BeP2O6 (beryllium metaphosphate) [#20], (100) facet, outermost layer half a layer of O, subsurface half a layer of P, 2 O, half a layer of O and Be2P
functional: DFT-r2SCAN
displacement of surface oxygen atoms away from the middle of the slab: 0.96 Å

LaV3O9 [#11]
functional: DFT-r2SCAN
calculated minimum direct band gap: 2.95 eV

Ag3AlF6 (silver hexafluoroaluminate) [#12]
functional: DFT-r2SCAN
volume per atom: 12.9 Å³ per atom

C (carbon) [#227], tin-germanium pair (Sn_{C}–Ge_{C})
functional: DFT-HSE06
remark: Ge_C–Sn_C(0) may not be converged
complex binding energy for Ge_{C}× + Sn_{C}× ⇌ (Ge_{C}-Sn_{C})× (positive means attraction): -3.52 eV

LaHPo [#187], copper in an interstitial position
functional: DFT-HSE06
donor level (0/+) above Ev: 2.22 eV
donor ionization energy (0/+): 0.02 eV

2H-WTe2 [P63/mmc], W vacancy
functional: r2SCAN+rVV10 with HSE06 band edges
number of singly occupied orbitals in the +2 charge state: 0.00
number of singly occupied orbitals in the +1 charge state: 1

RhSbSe [#198], phosphorus dopant on a selenium site, optimal growth conditions for forming the defect
functional: r2SCAN with HSE06 band edges
defect formation energy at mid-gap: 0.65 eV

Ag3PSe4 [Pmn21], Br on Se's site, site 2a at 0 0.81 0.07, in the growth that favours it most
functional: r2SCAN with HSE06 band edges
defect formation energy at mid-gap: 1.36 eV

HgP2 [P43212], O on P's site, site 8b at 0.02 0.02 0.63
functional: r2SCAN with HSE06 band edges
ZPL for capture of a valence-band hole (initial charge state 0): 0.93 eV
E_rel (h⁺ capture at q = 0): 0.42 eV
average phonon energy ⟨ħω⟩ for hole trapping at a defect of charge 0: 16 meV
HR factor S, lower limit (h⁺ capture, charge state 0): 26.6
classical hole capture barrier (q = 0): 0.16 eV
Eem (radiative h⁺ capture, initial charge 0): 0.51 eV

antiperovskite Mn3CuN [Pm-3m], (110) surface, ending in half a plane of Mn over MnCuN
functional: DFT-r2SCAN
mean in-plane tensile surface stress: 1.4 N/m

Pd2OCl2 (palladium(II) oxychloride) [#141], (112) facet, outermost layer Cl, subsurface half a layer of Pd and PdO, from the bulk band edges
functional: DFT-HSE06
electron affinity (EA): 4.00 eV

Ag0.9Cu0.1AlO2 [R-3m], random alloy
functional: DFT-HSE06
calculated E_gap with SO coupling: 2.76 eV
calculated min. direct Eg (sampled k-points): 4.11 eV
calculated band-gap bowing: 1.23 eV

(001) La6P2Se3S surface [#12], outermost layer half a layer of S, subsurface La
functional: r2SCAN+rVV10
E_surf: 1.21 J/m2

AgMg2InSe4 [Cm], (001) surface, ending in Se over In, from the bulk band edges
functional: r2SCAN+rVV10
electron affinity (EA): 4.25 eV

(01-15) BaCa2V2O8 surface [#148], outermost layer O, subsurface O and O
functional: DFT-r2SCAN
E_surf: 0.63 J/m2

rock-salt HfN [Fm-3m], dilute Se solute
functional: DFT-r2SCAN
remark: it replaces N; with a chemical potential of -3.23 eV for the replaced atom
enthalpy of dissolution of the solute from its elemental form: 1.96 eV

Si2N2O [Cmc21], Fe migration by the interstitial mechanism, orthorhombic, charge +2, unpaired electrons: 4
functional: DFT-HSE06
ΔEm ([0 0 1] direction): 0.60 eV

Y4Ga2O9 [#14], silicon dopant on a gallium site, crystallographic site 4e at (0.45, 0.17, 0.12), synthesis conditions most favoring the defect
functional: r2SCAN with HSE06 band edges
defect formation energy at mid-gap: -1.04 eV

monoclinic ZrO2 [P21/c], N on O's site next to Sc on Zr's site
functional: DFT-r2SCAN
E(d = 4.63 Å) − E(nearest pair) for q = -2 (lowest found): -0.17 eV
E(d = 4.94 Å) − E(nearest pair) for q = -2 (lowest found): -0.18 eV

InGaZnO4 (IGZO) [#10], vacancy-silicon pair (V_{Ga}–Si_{Ga}), ordered alloy phase
functional: DFT-HSE06
remark: the host may rearrange around Si_Ga–v_Ga(+1); Si_Ga–v_Ga can rearrange into a lower defect; shallow levels aren't counted
highest stable charge state: 1 e

(001) CaNiIn5 surface [#123], outermost layer 2 In, subsurface Ni
functional: DFT-r2SCAN
WF: 4.15 eV

K2Ca6Si4O15 [#13], calcium vacancy, Wyck. 2e, frac. coords [0, 0.7, 0.25]
functional: r2SCAN with HSE06 band edges
remark: further charges may be stable
double acceptor level (2−/−) above Ev: 1.89 eV
double acceptor level (2−/−) below Ec: 4.77 eV

MgSn2O3 [#62], cerium dopant on a tin site, crystallographic site 4c, frac. coords. [0.36, 0.25, 0.83]
functional: r2SCAN with HSE06 band edges
transition level (−/+) above Ev: 1.45 eV
transition level (−/+) below Ec: 0.17 eV

KIO4 (potassium periodate) [#88], neodymium dopant on a potassium site
functional: DFT-HSE06
remark: further charges may be stable; 4f levels left out
double donor level (+/2+) above Ev: 3.02 eV
double donor level (+/2+) below Ec: 1.42 eV

MgV2O6 (magnesium metavanadate) [#15], (110) facet, outermost layer O (out of VO), subsurface V (out of VO) and O
functional: DFT-r2SCAN
displacement of surface oxygen atoms away from the middle of the slab: -0.06 Å

Pt3Si [Pnma], (100) surface, ending in 2 Pt over Si, 2 Pt and Si
functional: DFT-r2SCAN
WF: 5.04 eV

(001) CuAu-ordered GaAlN2 surface, outermost layer half a layer of Ga, subsurface N, from the bulk band edges
functional: DFT-HSE06
ionization potential: 5.12 eV

(010) SrYAgTe3 surface [#63], outermost layer Sr, subsurface 2 Te, from the bulk band edges
functional: r2SCAN+rVV10
electron affinity (EA): 2.37 eV

(010) Cu6Zn3Sn3Se4S8 surface [#8], outermost layer Cu6S6, subsurface Zn3Sn3Se4S2
functional: DFT-r2SCAN
WF: 5.64 eV

(001) Mn2Si(P2O7)2 surface [#15], outermost layer O, subsurface O and P
functional: r2SCAN+U
E_surf: 0.90 J/m2

ScAlTeO6 [P-31c], Te vacancy
functional: r2SCAN with HSE06 band edges
remark: further charges may be stable
emission linewidth at 300 K for electron capture by the -1 charge state: 0.70 eV

Cr0.5Mo0.5Si2 [#180], random alloy
functional: DFT-HSE06
calculated band gap: 0.99 eV